Simulation summary

We ran r2SCAN on a neutral Zn-on-La antisite (next to 4 Si and 3 Zn) in La2ZnSi (P21/m) (32-atom cell) and found that its density of states N(E) averaged over approximately E$_F$ ± 0.4 eV is 0.816 states/eV per atom.

We ran optB88-vdW on the (100) intermetallic RuIr$_2$Cu$_2$Al$_4$ surface (I$\bar{4}$m2, no. 119) (8.1 Å thin film) and found that its E$_{vac}$ − E$_F$ is 4.27 eV.

We ran r2SCAN on an iron substitutional on vanadium (Fe$_{V}$) in vanadium platinum sulfide (VPt$_2$S$_6$) (P$\bar{3}$m1, no. 164) (on 1 of 4 sublattice sites) and found that its density of states N(E) averaged over approximately E$_F$ ± 0.4 eV is 0.304 states/eV per atom, its degree of spin polarisation around E$_F$ is 34.95 %, its total spin magnetic moment of the cell is 7.108 μB and its highest spin moment of any atom is 3.272 μB.

When the (010) surface of SrCuInSe3 (P21/m) (6.1 Å film) is calculated with HISS+SOC, the calculated electronic band gap is 2.07 eV.

We ran HSE06 on a neutral In vacancy in Nb5In (P4/mmm) (24-atom cell, In-rich) (remark: doubtful: it includes the strain energy of another functional's geometry) and found that its formation energy is 2.97 eV.

When a film with its surfaces parallel to the (010) planes of intermetallic TiNb$_3$Ga$_2$ (thickness t ≈ 13 Å (ordered-cell indices), Zn substitution at the outermost Ga sites) is calculated with r2SCAN, the density of states N(E) averaged over approximately E$_F$ ± 0.2 eV is 0.757 states/eV per atom.

We ran SCAN on the (101) Zn$_2$SiO$_4$ surface (I$\bar{4}$2m, no. 121) (4.0 Å thin film) and found that its ionization potential is 7.17 eV.

We ran LDA on the neutral tellurium self-interstitial (Te$_{i}$) in Hf$_2$TaSe$_3$Te$_3$ (P3m1, no. 156) (36-atom host supercell) (remark: doubtful: a reported test of magnetic order or of stability may not show what is said of it) and found that its density of states N(E) averaged over approximately E$_F$ ± 0.4 eV is 0.331 states/eV per atom.

We ran r2SCAN+rVV10+SOC on the (110) intermetallic TiNb$_4$Mo$_5$ surface (P4/mmm, no. 123) (4.5 Å thin film) (remark: doubtful) and found that its density of states N(E) averaged over approximately E$_F$ ± 0.2 eV is 1.498 states/eV per atom.

We ran HISS on the (010) surface plane of scandium indium gallium nitride (ScIn$_2$GaN$_4$) (Cm, no. 8) (8.0 Å thin film) and found that its E$_{vac}$ − E$_{CBM}$ is 4.25 eV.

We ran PBEsol on the (100) surface plane of cesium tantalum oxide (Cs$_3$TaO$_4$) (I$\bar{4}$2m, no. 121) (9.2 Å thin film) and found that its calculated E$_g$ (direct) is 2.472 eV.

We ran LDA on the (10$\bar{1}$0) surface plane of platinum silicide (Pt$_2$Si$_3$) (P6$_3$/mmc, no. 194) (6.8 Å thin film) (remark: doubtful: it includes the strain energy of another functional's geometry) and found that its surface energy is 2.13 J m-2.